[ωB97X-D3(BJ)] gas-phase protolysis Ru(acac)2(CO)2 + HI → Ru(acac)I(CO)2 + Hacac, Hacac: acetylacetone (enol), acac: acetylacetonate: length of the reacting Ru–O bond in the first reactant = 2.05 Å, MBO of the reacting Ru–O bond in reactant 1 = 0.96, Hirshfeld charge q_Ru in reactant 1 = 0.45 e, reacting H-I bond distance in reactant 2 = 1.61 Å, second-reactant Mayer bond order for the H–I bond that undergoes reaction = 0.99